Crystal; Space group; Case; Theory; Remark; Common logarithm of the permeability coefficient in atoms per metre per second at 100 °C; Common logarithm of the permeability coefficient in atoms per metre per second at 400 °C; Common logarithm of the permeability coefficient in atoms per metre per second at 800 °C
NiAl; Pm-3m, No. 221; S_i migration, p(S2) = 1 bar, dilute-solution approximation, compound formation neglected; r²SCAN + harmonic transition-state theory; "not checked against measurements; the small cell strains the saddle, raising its energy"; -37.6; -13.0; -1.6
Zr; P63/mmc; N migration by the interstitial mechanism, in the fastest direction, nearly isotropic, under 1 bar each of NH3 and H2, as if the solution stayed dilute and no compound formed; RPBE + harmonic transition-state theory on rescaled r²SCAN geometries and vibrations; "the same calculation in r2SCAN missed its lab check on diffusivities; beyond the dilute limit, so only a formal value"; 32.2; 28.5; 27.0